* C interstitial near the interface of SiO₂ on the (0001) and (000-1) faces of 4H-SiC, model 3, a-SiO₂ on 4H-SiC(0001), Si face, interface 1, 1.3 Å into the SiO₂, neighbours 1 O, 1 Si at q = +2, 1 O, 2 Si at q = -2: DFT-HSE06 (remark: one site in one model; includes a wider rearrangement of the stack; this method missed its lab check) defect level (+1/0) above EV of 4H-SiC 0.36 eV, energy of the 4H-SiC CBM above the +1/0 transition level 2.78 eV, ε(+1/0) − E_VBM, a-SiO₂ 2.92 eV, CTL (+1/0) depth below the a-SiO₂ CBM 4.55 eV, defect level (0/-1) above EV of 4H-SiC 2.98 eV, energy of the 4H-SiC CBM above the 0/-1 transition level 0.16 eV